Calculated properties

Within r2SCAN+rVV10, RbAuCl4 (space group C2/c) (at 300 K) is found to have a median MFP of heat-carrying phonons of 4.7 nm, a median heat-carrier speed of 1.2 km s⁻¹ and a median lifetime of the phonons responsible for heat conduction of 3.5 ps.
Within r2SCAN+rVV10, trigonal Sr3Se2S (space group P-3m1) (at 300 kelvin) is found to have a median MFP of heat-carrying phonons of 33 nm, a median heat-carrier speed of 2.2 km s⁻¹ and a median lifetime of the phonons responsible for heat conduction of 15 ps.